Simulation summary

adsorbate-free c(4×4)β AlAs(001), neutral P atom on As's site, 1.28 nm² supercell by RPBE//r2SCAN+rVV10 (remark: r2SCAN+rVV10 missed its lab check) -> segregation energy E(L1) − E(L8) 0.56 eV, segregation energy from the eighth atomic layer to the second atomic layer (a fourfold site next to two anions) (negative if favourable) 0.17 eV, segregation energy from the eighth atomic layer to the second atomic layer (a threefold site next to one anion) (negative if favourable) 0.27 eV, energy of the substituent in layer 4 relative to layer 8 (negative if favourable) -0.09 eV, E_seg(8→6) (negative = favourable) 0.01 eV